{"formula": "rhombohedral Ge7Si3", "sg": "R3m, #160", "case": "uniaxial [11-20] strain of -1%", "xc": "GFN1-xTB (tight binding)", "remark": "doubtful: the gap is so narrow that the bands may be crossed or inverted", "calculated lowest direct band-gap energy E_dir [eV]": 0.276}
{"formula": "trigonal MoVCl6", "sg": "P-31m, #162", "case": "+2% (10-10) biaxial strain", "xc": "optB88-vdW", "average DOS within approximately ±0.2 eV of the Fermi level [states/eV per atom]": 0.605, "spin polarization ratio near the Fermi energy [%]": 75.66, "maximum local spin moment [μB]": 1.701}
{"formula": "tetragonal CuPt", "sg": "I4_1/amd, #141", "case": "using the NiCu cell parameters", "xc": "vdW-DF-cx", "average DOS within approximately ±0.2 eV of the Fermi level [states/eV per atom]": 0.643, "Fermi velocity averaged over the Fermi surface [10⁵ m/s]": 3.462}
{"formula": "InAlPSb", "sg": "Pmm2", "case": "-0.75% biaxial strain in the (010) plane", "xc": "HSE06", "calculated E_gap [eV]": 0.78}
{"formula": "trigonal Zn3S2Se", "sg": "P3m1, #156", "xc": "PBEsol", "mean atomic volume [A^3/atom]": 20.2}
{"formula": "orthorhombic CaBaAsI", "sg": "Pmm2, #25", "case": "using the BaCaPI cell parameters", "xc": "PBEsol", "calculated lowest direct band-gap energy E_dir [eV]": 0.952}
{"formula": "hexagonal Na6PBi", "sg": "P-6m2, #187", "xc": "PBE", "ρ [g/cm3]": 2.843, "⟨dNN⟩ [Å]": 2.973, "unit cell dimension a [Å]": 5.236, "c-axis length [Å]": 9.295, "average of the 11 shortest interatomic distances from the P site [Å]": 3.193}
{"formula": "beta-V2Zn2O7", "case": "uniaxial [100] strain of -1.2%", "xc": "rSCAN", "electron effective mass m* [mₑ]": 1.45}
{"formula": "orthorhombic Ti3TaO8", "sg": "C222, #21", "xc": "PBE", "remark": "doubtful", "average DOS within approximately ±0.4 eV of the Fermi level [states/eV per atom]": 0.367, "spin polarization ratio near the Fermi energy [%]": 27.91}
{"formula": "Si3C2Ge", "sg": "Pmm2", "case": "+0.8% biaxial strain in the (010) plane", "xc": "PBEsol", "remark": "doubtful: the k-mesh, or the interpolation on it, may be too coarse", "strain energy per atom [meV per atom]": 1.379, "mean in-plane stress σ∥ (positive = tensile) [GPa]": 2.345}
{"formula": "monoclinic ZnGeO3", "sg": "C2/m, #12", "xc": "MACE-MPA-0 (machine-learned potential)", "mean atomic volume [A^3/atom]": 11.0}
{"formula": "tetragonal Mo3Nb3C4", "sg": "P4mm, #99", "case": "under 2.5 GPa pressure", "xc": "SCAN", "average DOS within approximately ±0.2 eV of the Fermi level [states/eV per atom]": 0.446}